Relaxed structures from a DFT study of Al on Ge's site next to interstitial H in GeO2 (P42/mnm)

They can include metastable forms, forms that only their symmetry keeps from distorting, and reference structures, such as a clean host or a free molecule. Many lattices were held, and may come from another functional. Learned potentials proposed many of the starting structures, and made any amorphous part.

A supercell with the defect (1 Al, 27 Ge, 1 H and 56 O atoms), relaxed in r2SCAN:
85
Lattice="-4.4116 0 8.6103 -8.8233 -4.4116 0 4.4116 -8.8233 -2.8701" pbc="T T T"
Ge -4.373 -13.198 -2.865
Ge -2.204 -11.026 -1.458
O -5.265 -12.374 -1.432
O -3.562 -9.679 -1.439
O 0.868 -9.673 -1.419
O -0.829 -7.942 -1.419
Ge -2.194 -6.624 -1.434
Ge 2.199 -6.627 -1.447
O 0.845 -5.277 -1.433
O -1.361 -10.164 0.001
O -5.756 -10.138 -0.035
Ge -4.397 -8.801 -0.014
Ge 0.009 -8.818 0.007
O -7.466 -7.494 0.004
O -3.044 -7.48 0.002
O 1.379 -7.468 0.02
O -5.785 -5.753 -0.006
O -1.355 -5.754 0.008
Ge -4.433 -4.403 -0.012
Ge -0.004 -4.418 0.006
O -3.054 -3.073 0.013
O -1.35 -1.337 0.001
O -5.247 -12.359 1.442
Ge -6.552 -10.954 1.404
Ge -2.224 -11.043 1.411
O -3.567 -9.69 1.425
O -5.257 -7.954 1.425
O -0.847 -7.95 1.448
Ge -6.619 -6.617 1.437
Ge -2.221 -6.602 1.44
O -7.98 -5.283 1.441
O -3.576 -5.275 1.428
O -5.263 -3.551 1.436
O -0.838 -3.554 1.445
Ge -2.195 -2.197 1.437
O 0.846 -5.306 1.453
H -6.759 -12.79 2.899
O -7.377 -12.025 2.878
O -5.777 -10.162 2.867
O -1.399 -10.191 2.868
Ge -0.127 -8.89 2.874
Ge -8.817 -8.827 2.888
Ge -4.43 -8.841 2.865
O -7.462 -7.484 2.87
O -3.059 -7.488 2.867
O -5.77 -5.755 2.871
O -1.37 -5.748 2.873
Ge -8.825 -4.416 2.872
Ge -4.416 -4.409 2.865
O -7.471 -3.075 2.86
O -3.053 -3.069 2.868
O -1.361 -1.338 2.882
O -7.983 -9.704 4.291
O -3.564 -9.692 4.305
O -5.254 -7.962 4.304
O -0.852 -7.955 4.296
O -9.673 -7.944 4.314
Ge -6.608 -6.629 4.305
Ge -2.222 -6.615 4.303
O -7.974 -5.281 4.31
O -3.569 -5.27 4.304
O -5.262 -3.546 4.304
Ge -2.212 -2.216 4.305
O -3.588 -0.873 4.32
Al -6.574 -10.966 4.355
O -7.455 -11.887 5.735
Ge -8.811 -8.842 5.723
Ge -4.424 -8.842 5.749
O -7.453 -7.489 5.739
O -3.062 -7.486 5.736
O -5.767 -5.754 5.74
O -1.365 -5.758 5.735
O -10.227 -5.692 5.74
Ge -4.419 -4.414 5.742
O -7.453 -3.076 5.74
O -3.058 -3.07 5.742
O -5.751 -10.146 5.766
Ge -8.768 -4.406 5.757
O -9.661 -7.942 7.156
Ge -11.035 -6.629 7.178
O -7.963 -5.293 7.183
O -9.657 -3.545 7.165
O -5.264 -3.549 7.18
Ge -6.633 -2.214 7.198
O -3.588 -0.873 7.164

A supercell with the defect (1 Al, 27 Ge, 1 H and 56 O atoms), relaxed in HSE06:
85
Lattice="-4.4116 0 8.6103 -8.8233 -4.4116 0 4.4116 -8.8233 -2.8701" pbc="T T T"
Ge -4.372 -13.196 -2.865
Ge -2.204 -11.026 -1.456
O -5.263 -12.377 -1.432
O -3.565 -9.674 -1.44
O 0.866 -9.67 -1.418
O -0.826 -7.945 -1.418
Ge -2.193 -6.623 -1.434
Ge 2.2 -6.627 -1.448
O 0.842 -5.275 -1.433
O -1.364 -10.168 0.002
O -5.757 -10.14 -0.036
Ge -4.395 -8.8 -0.014
Ge 0.009 -8.817 0.008
O -7.465 -7.491 0.003
O -3.042 -7.476 0.002
O 1.382 -7.464 0.019
O -5.787 -5.756 -0.006
O -1.356 -5.758 0.009
Ge -4.432 -4.404 -0.011
Ge -0.004 -4.418 0.006
O -3.052 -3.07 0.014
O -1.354 -1.342 0.001
O -5.246 -12.361 1.441
Ge -6.551 -10.951 1.401
Ge -2.225 -11.044 1.411
O -3.569 -9.686 1.425
O -5.254 -7.955 1.424
O -0.847 -7.956 1.449
Ge -6.62 -6.617 1.436
Ge -2.221 -6.602 1.441
O -7.982 -5.28 1.441
O -3.577 -5.273 1.429
O -5.259 -3.555 1.437
O -0.835 -3.557 1.444
Ge -2.195 -2.197 1.438
O 0.846 -5.301 1.451
H -6.758 -12.782 2.896
O -7.377 -12.023 2.873
O -5.777 -10.162 2.86
O -1.402 -10.195 2.869
Ge -0.131 -8.895 2.874
Ge -8.817 -8.825 2.887
Ge -4.43 -8.841 2.865
O -7.46 -7.48 2.87
O -3.057 -7.484 2.867
O -5.772 -5.758 2.871
O -1.371 -5.752 2.872
Ge -8.827 -4.416 2.872
Ge -4.416 -4.409 2.866
O -7.47 -3.072 2.862
O -3.05 -3.067 2.868
O -1.363 -1.341 2.882
O -7.988 -9.695 4.292
O -3.567 -9.69 4.305
O -5.253 -7.965 4.304
O -0.85 -7.959 4.296
O -9.672 -7.946 4.313
Ge -6.608 -6.629 4.305
Ge -2.222 -6.615 4.303
O -7.977 -5.277 4.31
O -3.571 -5.268 4.304
O -5.26 -3.549 4.304
Ge -2.212 -2.216 4.305
O -3.592 -0.871 4.32
Al -6.574 -10.964 4.355
O -7.455 -11.884 5.742
Ge -8.812 -8.839 5.724
O -7.451 -7.484 5.739
O -3.06 -7.483 5.736
O -5.769 -5.757 5.739
O -1.367 -5.761 5.734
O -10.228 -5.698 5.739
Ge -4.42 -4.414 5.742
O -7.452 -3.073 5.741
O -3.056 -3.068 5.742
O -5.751 -10.146 5.772
Ge -4.424 -8.842 5.75
Ge -8.767 -4.405 5.757
O -9.66 -7.944 7.156
Ge -11.035 -6.629 7.177
O -7.964 -5.29 7.183
O -9.652 -3.552 7.165
O -5.263 -3.553 7.179
Ge -6.634 -2.215 7.2
O -3.59 -0.868 7.164

A supercell with the defect (1 Al, 27 Ge, 1 H and 56 O atoms), relaxed in PBEsol:
85
Lattice="-4.4116 0 8.6103 -8.8233 -4.4116 0 4.4116 -8.8233 -2.8701" pbc="T T T"
Ge -4.372 -13.196 -2.864
Ge -2.204 -11.025 -1.459
O -5.259 -12.368 -1.431
O -3.57 -9.684 -1.44
O 0.863 -9.677 -1.42
O -0.82 -7.934 -1.42
Ge -2.194 -6.624 -1.434
Ge 2.199 -6.627 -1.447
O 0.838 -5.282 -1.433
O -1.368 -10.155 -0.001
O -5.764 -10.13 -0.035
Ge -4.398 -8.799 -0.015
Ge 0.009 -8.816 0.007
O -7.459 -7.5 0.005
O -3.037 -7.486 0.002
O 1.387 -7.474 0.021
O -5.792 -5.745 -0.005
O -1.361 -5.747 0.008
Ge -4.432 -4.402 -0.011
Ge -0.003 -4.419 0.007
O -3.046 -3.078 0.014
O -1.355 -1.329 0.001
O -5.236 -12.35 1.442
Ge -6.552 -10.956 1.406
Ge -2.223 -11.039 1.41
O -3.575 -9.694 1.424
O -5.25 -7.946 1.425
O -0.838 -7.939 1.448
Ge -6.62 -6.616 1.438
Ge -2.221 -6.601 1.441
O -7.988 -5.289 1.441
O -3.583 -5.28 1.428
O -5.256 -3.544 1.436
O -0.83 -3.547 1.445
Ge -2.194 -2.196 1.437
O 0.837 -5.314 1.455
H -6.737 -12.837 2.89
O -7.36 -12.045 2.879
O -5.784 -10.157 2.868
O -1.406 -10.182 2.868
Ge -0.125 -8.885 2.874
Ge -8.817 -8.825 2.889
Ge -4.431 -8.841 2.865
O -7.456 -7.489 2.871
O -3.052 -7.493 2.867
O -5.777 -5.748 2.872
O -1.379 -5.738 2.874
Ge -8.825 -4.415 2.873
Ge -4.416 -4.408 2.866
O -7.464 -3.08 2.859
O -3.045 -3.075 2.867
O -1.368 -1.331 2.883
Al -6.575 -10.973 4.35
O -7.99 -9.712 4.289
O -3.569 -9.696 4.304
O -5.247 -7.955 4.304
O -9.665 -7.933 4.316
O -0.844 -7.944 4.297
Ge -6.608 -6.629 4.305
Ge -2.223 -6.615 4.303
O -7.982 -5.288 4.311
O -3.576 -5.275 4.305
O -5.255 -3.537 4.304
Ge -2.215 -2.213 4.304
O -3.599 -0.881 4.318
O -7.448 -11.891 5.733
Ge -8.811 -8.843 5.722
Ge -4.425 -8.843 5.749
O -7.446 -7.495 5.738
O -3.057 -7.491 5.736
O -1.372 -5.751 5.735
O -10.25 -5.662 5.74
O -5.775 -5.746 5.74
Ge -4.42 -4.412 5.742
O -7.442 -3.079 5.74
O -3.05 -3.074 5.742
O -5.759 -10.141 5.763
Ge -8.761 -4.402 5.758
O -9.653 -7.93 7.153
Ge -11.037 -6.627 7.179
O -7.971 -5.301 7.183
O -9.647 -3.536 7.166
O -5.256 -3.542 7.18
Ge -6.63 -2.211 7.199
O -3.598 -0.88 7.166

A supercell with the defect (1 Al, 27 Ge, 1 H and 56 O atoms), relaxed in RPBE:
85
Lattice="-4.4116 0 8.6103 -8.8233 -4.4116 0 4.4116 -8.8233 -2.8701" pbc="T T T"
Ge -4.37 -13.197 -2.865
Ge -2.203 -11.024 -1.461
O -5.256 -12.36 -1.432
O -3.571 -9.692 -1.439
O 0.861 -9.684 -1.42
O -0.817 -7.927 -1.42
Ge -2.194 -6.624 -1.434
Ge 2.198 -6.628 -1.446
O 0.836 -5.289 -1.433
O -5.766 -10.122 -0.036
O -1.37 -10.148 -0.001
Ge -4.397 -8.798 -0.015
Ge 0.01 -8.816 0.007
O -7.456 -7.508 0.005
O -3.033 -7.494 0.003
O 1.39 -7.481 0.023
O -5.795 -5.738 -0.006
O -1.365 -5.739 0.008
Ge -4.434 -4.399 -0.012
Ge -0.003 -4.419 0.007
O -3.044 -3.085 0.014
O -1.356 -1.322 0.001
O -5.235 -12.343 1.443
Ge -6.549 -10.952 1.407
Ge -2.223 -11.041 1.409
O -3.579 -9.703 1.424
O -5.249 -7.94 1.425
O -0.833 -7.929 1.448
Ge -6.619 -6.616 1.437
Ge -2.221 -6.6 1.441
O -7.989 -5.296 1.441
O -3.586 -5.287 1.427
O -5.254 -3.536 1.436
O -0.828 -3.541 1.446
Ge -2.192 -2.196 1.437
O 0.834 -5.323 1.455
H -6.745 -12.817 2.897
O -7.365 -12.041 2.885
O -5.787 -10.152 2.874
O -1.41 -10.175 2.867
Ge -0.126 -8.884 2.874
Ge -8.815 -8.828 2.89
Ge -4.43 -8.841 2.866
O -7.453 -7.497 2.87
O -3.05 -7.5 2.866
O -5.779 -5.74 2.872
O -1.381 -5.731 2.874
Ge -8.825 -4.414 2.873
Ge -4.415 -4.407 2.865
O -7.462 -3.087 2.858
O -3.043 -3.081 2.867
O -1.369 -1.324 2.883
O -7.988 -9.725 4.289
O -3.57 -9.702 4.305
O -9.66 -7.929 4.316
O -5.244 -7.947 4.304
O -0.841 -7.937 4.297
Ge -6.609 -6.628 4.305
Ge -2.223 -6.615 4.303
O -7.985 -5.294 4.311
O -3.578 -5.282 4.305
O -5.252 -3.53 4.303
Ge -2.213 -2.214 4.304
O -3.599 -0.886 4.319
Al -6.574 -10.971 4.351
O -7.443 -11.897 5.728
Ge -8.809 -8.845 5.721
Ge -4.425 -8.843 5.749
O -7.444 -7.502 5.738
O -3.054 -7.498 5.736
O -10.243 -5.666 5.74
O -5.778 -5.739 5.74
O -1.374 -5.744 5.736
Ge -4.42 -4.412 5.742
O -7.441 -3.087 5.74
O -3.047 -3.083 5.742
O -5.762 -10.135 5.758
Ge -8.765 -4.403 5.759
O -9.649 -7.925 7.153
Ge -11.036 -6.628 7.178
O -7.976 -5.307 7.184
O -9.649 -3.525 7.166
O -5.253 -3.534 7.18
Ge -6.631 -2.212 7.199
O -3.599 -0.888 7.165
